First-principles data

CuNiS4 (space group C2/c) by r2SCAN+rVV10 → plasma frequency 1.41 eV, rms Fermi velocity 1.91 ×10⁵ m/s, resistivity times mean free path 52.2 ×10⁻¹⁶ Ω m², lowest plasma frequency 0.85 eV, highest plasma frequency 1.77 eV, resistivity times mean free path along best axis 35.0 ×10⁻¹⁶ Ω m²
Pd2PtCu2Au2 (space group C2/m) by r2SCAN → plasma frequency 4.13 eV, rms Fermi velocity 4.45 ×10⁵ m/s, resistivity times mean free path 16.1 ×10⁻¹⁶ Ω m², lowest plasma frequency 4.02 eV, highest plasma frequency 4.31 eV, resistivity times mean free path along best axis 14.3 ×10⁻¹⁶ Ω m²
monoclinic Pd5S2 (space group C2/c, no. 15) by r2SCAN → plasma frequency 2.62 eV, rms Fermi velocity 2.73 ×10⁵ m/s, resistivity times mean free path 21.4 ×10⁻¹⁶ Ω m², lowest plasma frequency 2.20 eV, highest plasma frequency 2.94 eV, resistivity times mean free path along best axis 17.2 ×10⁻¹⁶ Ω m²
monoclinic SrAgAl (space group P2_1/c, no. 14) by r2SCAN → plasma frequency 2.91 eV, rms Fermi velocity 4.39 ×10⁵ m/s, resistivity times mean free path 28.8 ×10⁻¹⁶ Ω m², lowest plasma frequency 2.41 eV, highest plasma frequency 3.34 eV, resistivity times mean free path along best axis 23.9 ×10⁻¹⁶ Ω m²
MgTiNi14 (space group P4/mmm) by r2SCAN → plasma frequency 3.45 eV, rms Fermi velocity 2.21 ×10⁵ m/s, resistivity times mean free path 13.1 ×10⁻¹⁶ Ω m², lowest plasma frequency 2.74 eV, highest plasma frequency 3.76 eV, resistivity times mean free path along best axis 12.0 ×10⁻¹⁶ Ω m²
monoclinic Ca3Ag2In4 (space group C2/m, no. 12) by r2SCAN → plasma frequency 3.69 eV, rms Fermi velocity 6.01 ×10⁵ m/s, resistivity times mean free path 23.4 ×10⁻¹⁶ Ω m², lowest plasma frequency 2.94 eV, highest plasma frequency 4.17 eV, resistivity times mean free path along best axis 17.6 ×10⁻¹⁶ Ω m²
orthorhombic BaSi6 (space group Cmcm, no. 63) by r2SCAN → plasma frequency 4.39 eV, rms Fermi velocity 6.64 ×10⁵ m/s, resistivity times mean free path 19.4 ×10⁻¹⁶ Ω m², lowest plasma frequency 2.41 eV, highest plasma frequency 6.70 eV, resistivity times mean free path along best axis 9.57 ×10⁻¹⁶ Ω m²
orthorhombic TaRh6Zn5 (space group Cmmm, no. 65) by r2SCAN → plasma frequency 4.12 eV, rms Fermi velocity 4.98 ×10⁵ m/s, resistivity times mean free path 15.7 ×10⁻¹⁶ Ω m², lowest plasma frequency 3.69 eV, highest plasma frequency 4.87 eV, resistivity times mean free path along best axis 12.1 ×10⁻¹⁶ Ω m²
monoclinic Ca2CuGa2 (space group C2/m, no. 12) by r2SCAN → plasma frequency 3.06 eV, rms Fermi velocity 4.02 ×10⁵ m/s, resistivity times mean free path 22.9 ×10⁻¹⁶ Ω m², lowest plasma frequency 2.16 eV, highest plasma frequency 3.96 eV, resistivity times mean free path along best axis 14.4 ×10⁻¹⁶ Ω m²
tetragonal Sc5Ni2Ir (space group I4/mcm, no. 140) by r2SCAN → plasma frequency 2.11 eV, rms Fermi velocity 1.76 ×10⁵ m/s, resistivity times mean free path 22.4 ×10⁻¹⁶ Ω m², lowest plasma frequency 1.76 eV, highest plasma frequency 2.27 eV, resistivity times mean free path along best axis 20.6 ×10⁻¹⁶ Ω m²
Ni2Al5 (space group P63/mmc) by r2SCAN → plasma frequency 3.81 eV, rms Fermi velocity 4.34 ×10⁵ m/s, resistivity times mean free path 16.0 ×10⁻¹⁶ Ω m², lowest plasma frequency 3.52 eV, highest plasma frequency 3.94 eV, resistivity times mean free path along best axis 15.4 ×10⁻¹⁶ Ω m²
monoclinic Ti2CuZn8 (space group C2/m, no. 12) by r2SCAN → plasma frequency 3.61 eV, rms Fermi velocity 4.57 ×10⁵ m/s, resistivity times mean free path 18.7 ×10⁻¹⁶ Ω m², lowest plasma frequency 2.95 eV, highest plasma frequency 4.45 eV, resistivity times mean free path along best axis 12.2 ×10⁻¹⁶ Ω m²
Ba2MoO4 (space group Immm) by r2SCAN+U → plasma frequency 2.16 eV, rms Fermi velocity 5.09 ×10⁵ m/s, resistivity times mean free path 53.8 ×10⁻¹⁶ Ω m², lowest plasma frequency 0.18 eV, highest plasma frequency 3.73 eV, resistivity times mean free path along best axis 18.0 ×10⁻¹⁶ Ω m²
tetragonal NaPd2Ge2 (space group I4/mmm, no. 139) by r2SCAN → plasma frequency 5.45 eV, rms Fermi velocity 7.44 ×10⁵ m/s, resistivity times mean free path 12.7 ×10⁻¹⁶ Ω m², lowest plasma frequency 5.43 eV, highest plasma frequency 5.49 eV, resistivity times mean free path along best axis 12.3 ×10⁻¹⁶ Ω m²
ScPt2Al (space group Pmmm) by r2SCAN → plasma frequency 5.79 eV, rms Fermi velocity 7.90 ×10⁵ m/s, resistivity times mean free path 12.1 ×10⁻¹⁶ Ω m², lowest plasma frequency 4.07 eV, highest plasma frequency 7.41 eV, resistivity times mean free path along best axis 7.56 ×10⁻¹⁶ Ω m²
Y3Zr4 (space group P63/m) by r2SCAN → plasma frequency 2.18 eV, rms Fermi velocity 1.92 ×10⁵ m/s, resistivity times mean free path 23.4 ×10⁻¹⁶ Ω m², lowest plasma frequency 1.96 eV, highest plasma frequency 2.28 eV, resistivity times mean free path along best axis 22.1 ×10⁻¹⁶ Ω m²
LaZrIn2 (space group Pmmm) by r2SCAN → plasma frequency 3.63 eV, rms Fermi velocity 4.84 ×10⁵ m/s, resistivity times mean free path 20.5 ×10⁻¹⁶ Ω m², lowest plasma frequency 2.99 eV, highest plasma frequency 4.35 eV, resistivity times mean free path along best axis 14.8 ×10⁻¹⁶ Ω m²
orthorhombic Mg3Au4In4 (space group Immm, no. 71) by r2SCAN → plasma frequency 6.25 eV, rms Fermi velocity 9.77 ×10⁵ m/s, resistivity times mean free path 12.9 ×10⁻¹⁶ Ω m², lowest plasma frequency 6.11 eV, highest plasma frequency 6.51 eV, resistivity times mean free path along best axis 12.1 ×10⁻¹⁶ Ω m²
orthorhombic Y5ScIr6 (space group Cmmm, no. 65) by r2SCAN → plasma frequency 5.12 eV, rms Fermi velocity 8.39 ×10⁵ m/s, resistivity times mean free path 16.4 ×10⁻¹⁶ Ω m², lowest plasma frequency 4.52 eV, highest plasma frequency 6.08 eV, resistivity times mean free path along best axis 10.9 ×10⁻¹⁶ Ω m²
rhombohedral Ca2Ni15Cu2 (space group R-3m, no. 166) by r2SCAN → plasma frequency 3.50 eV, rms Fermi velocity 2.45 ×10⁵ m/s, resistivity times mean free path 14.3 ×10⁻¹⁶ Ω m², lowest plasma frequency 3.47 eV, highest plasma frequency 3.51 eV, resistivity times mean free path along best axis 14.1 ×10⁻¹⁶ Ω m²
tetragonal CaIn2Sb (space group I-4m2, no. 119) by r2SCAN+rVV10 → plasma frequency 4.59 eV, rms Fermi velocity 7.47 ×10⁵ m/s, resistivity times mean free path 18.3 ×10⁻¹⁶ Ω m², lowest plasma frequency 4.30 eV, highest plasma frequency 5.10 eV, resistivity times mean free path along best axis 15.4 ×10⁻¹⁶ Ω m²
tetragonal Y8GaGe5 (space group I-4, no. 82) by r2SCAN → plasma frequency 1.86 eV, rms Fermi velocity 2.30 ×10⁵ m/s, resistivity times mean free path 43.6 ×10⁻¹⁶ Ω m², lowest plasma frequency 1.65 eV, highest plasma frequency 1.96 eV, resistivity times mean free path along best axis 41.0 ×10⁻¹⁶ Ω m²
rhombohedral ordered AgIn0.5Ga0.5 (space group R3m, no. 160) by r2SCAN → plasma frequency 8.18 eV, rms Fermi velocity 12.1 ×10⁵ m/s, resistivity times mean free path 9.26 ×10⁻¹⁶ Ω m², lowest plasma frequency 7.41 eV, highest plasma frequency 8.54 eV, resistivity times mean free path along best axis 8.44 ×10⁻¹⁶ Ω m²
tetragonal La5Zn3 (space group I4/mcm, no. 140) by r2SCAN → plasma frequency 2.44 eV, rms Fermi velocity 2.79 ×10⁵ m/s, resistivity times mean free path 25.2 ×10⁻¹⁶ Ω m², lowest plasma frequency 2.12 eV, highest plasma frequency 2.99 eV, resistivity times mean free path along best axis 18.3 ×10⁻¹⁶ Ω m²
monoclinic Ca2Pd2Ag3 (space group C2/m, no. 12) by r2SCAN → plasma frequency 4.50 eV, rms Fermi velocity 7.02 ×10⁵ m/s, resistivity times mean free path 17.8 ×10⁻¹⁶ Ω m², lowest plasma frequency 4.14 eV, highest plasma frequency 4.97 eV, resistivity times mean free path along best axis 14.6 ×10⁻¹⁶ Ω m²
orthorhombic Sc2Ni2Si3 (space group Cmcm, no. 63) by r2SCAN → plasma frequency 2.34 eV, rms Fermi velocity 2.64 ×10⁵ m/s, resistivity times mean free path 27.5 ×10⁻¹⁶ Ω m², lowest plasma frequency 1.82 eV, highest plasma frequency 2.76 eV, resistivity times mean free path along best axis 21.3 ×10⁻¹⁶ Ω m²
CeAmIn6 (space group P4/mmm) by r2SCAN → plasma frequency 3.66 eV, rms Fermi velocity 5.08 ×10⁵ m/s, resistivity times mean free path 20.7 ×10⁻¹⁶ Ω m², lowest plasma frequency 3.55 eV, highest plasma frequency 3.72 eV, resistivity times mean free path along best axis 19.6 ×10⁻¹⁶ Ω m²
orthorhombic Ho2Ni2Pb (space group Cmmm, no. 65) by r2SCAN → plasma frequency 4.68 eV, rms Fermi velocity 5.44 ×10⁵ m/s, resistivity times mean free path 13.5 ×10⁻¹⁶ Ω m², lowest plasma frequency 2.63 eV, highest plasma frequency 5.58 eV, resistivity times mean free path along best axis 10.6 ×10⁻¹⁶ Ω m²
orthorhombic Zn5Ga (space group Amm2, no. 38) by r2SCAN → plasma frequency 8.38 eV, rms Fermi velocity 13.3 ×10⁵ m/s, resistivity times mean free path 10.0 ×10⁻¹⁶ Ω m², lowest plasma frequency 7.23 eV, highest plasma frequency 9.75 eV, resistivity times mean free path along best axis 8.12 ×10⁻¹⁶ Ω m²
rhombohedral HfAu4Zn2 (space group R-3m, no. 166) by r2SCAN → plasma frequency 5.23 eV, rms Fermi velocity 6.94 ×10⁵ m/s, resistivity times mean free path 13.2 ×10⁻¹⁶ Ω m², lowest plasma frequency 4.10 eV, highest plasma frequency 5.71 eV, resistivity times mean free path along best axis 11.1 ×10⁻¹⁶ Ω m²
orthorhombic W4Mo4Cr (space group Fmmm, no. 69) by r2SCAN → plasma frequency 7.10 eV, rms Fermi velocity 7.75 ×10⁵ m/s, resistivity times mean free path 7.99 ×10⁻¹⁶ Ω m², lowest plasma frequency 6.78 eV, highest plasma frequency 7.38 eV, resistivity times mean free path along best axis 7.30 ×10⁻¹⁶ Ω m²
TbCo9Si4 (space group I4/mcm) by r2SCAN → plasma frequency 2.35 eV, rms Fermi velocity 2.92 ×10⁵ m/s, resistivity times mean free path 29.5 ×10⁻¹⁶ Ω m², lowest plasma frequency 2.25 eV, highest plasma frequency 2.52 eV, resistivity times mean free path along best axis 25.8 ×10⁻¹⁶ Ω m²